Simulation summary

RbNaO (P4/nmm), neutral Rb vacancy, 24-atom cell, from the pure elements by PBEsol+D3(BJ) (remark: doubtful: it includes the strain energy of another functional's geometry) => E_f 2.54 eV
CuAg₄ (C2/m, No. 12), neutral Ag vacancy (V_Ag), 30-site supercell, μ_Cu at the Cu-rich limit by PET-OMat-S (machine-learned potential) => E_f 0.82 eV
VMo₂WTe₈ (Pmm2, No. 25), neutral Te vacancy (Vac_Te) (site 3 of 4), 24-atom host supercell, chemical potentials taken from the elemental phases by r2SCAN (remark: doubtful: it includes the strain energy of another functional's geometry) => E_f 1.69 eV
Al₂CoTi₂ (I4mm, No. 107), neutral Al vacancy (V_Al) (4-fold site), 25-atom host supercell, chemical potentials taken from the elemental phases by PBEsol => E_f 3.30 eV
Mo₂WNbSi₈ (I4/mmm, No. 139), neutral Mo vacancy (V_Mo), 24-atom host supercell, chemical potentials taken from the elemental phases by WC (remark: doubtful: it includes the strain energy of another functional's geometry) => E_f 4.23 eV
Zn₂Ag₃La (P6/mmm, No. 191), neutral Zn vacancy (V_Zn), 36-atom host supercell, chemical potentials taken from the elemental phases by HSE06 (remark: doubtful: it includes the strain energy of another functional's geometry) => E_f 0.97 eV
Sc4In3N7 (Imm2), neutral N vacancy (site 1 of 7), 28-atom cell, from the pure elements by LDA (remark: doubtful: it includes the strain energy of another functional's geometry) => E_f 2.85 eV
Cu₂Ir₇La₃ (C2/m, No. 12), neutral Ir vacancy (V_Ir) (7-fold site), 36-atom host supercell, chemical potentials taken from the elemental phases by PET-OMat-S (machine-learned potential) => E_f 1.69 eV
GaIn₄As₅ (Cm, No. 8), neutral antisite Ga on the In sublattice (Ga_In) (site 1 of 4), 30-atom host supercell, chemical potentials taken from the elemental phases by optB88-vdW (remark: doubtful: the cell isn't fully relaxed) => E_f -0.17 eV
Ga₂PBi (I4̄2d, No. 122), neutral Bi vacancy (V_Bi), 32-atom host supercell, chemical potentials taken from the elemental phases by N12 (remark: doubtful: it includes the strain energy of another functional's geometry) => E_f 2.21 eV
Ga5NPAs3 (Cm), neutral Ga vacancy (site 2 of 5), 30-atom cell, from the pure elements by LDA (remark: doubtful: it includes the strain energy of another functional's geometry) => E_f 3.61 eV
AgSbSe₃ (C2/m, No. 12), neutral antisite Se on the Ag sublattice (Se_Ag), 30-atom host supercell, chemical potentials taken from the elemental phases by LDA => E_f 0.59 eV
Sc₈As₃Te₄S (R3̄m, No. 166), neutral As vacancy (V_As), 32-atom host supercell, chemical potentials taken from the elemental phases by vdW-DF3-opt1 (remark: doubtful: it includes the strain energy of another functional's geometry) => E_f 4.11 eV
AlCoFe₇Nb₃ (P3m1, No. 156), neutral Nb vacancy (V_Nb) (next to 3 Al, 3 Co, 9 Fe and 1 Nb), 36-atom host supercell, chemical potentials taken from the elemental phases by r2SCAN (remark: not the ground state) => E_f 3.43 eV
GaRh₂V (I4/mmm, No. 139), neutral antisite Ga on the vanadium sublattice (Ga_V), 32-atom host supercell, chemical potentials taken from the elemental phases by SevenNet-0 (machine-learned potential) => E_f -0.68 eV
ZnBeTe₂ (Pmc2₁, No. 26), neutral Te vacancy (V_Te) (site 1 of 2), 32-atom host supercell, chemical potentials taken from the elemental phases by HSE06 => E_f 3.63 eV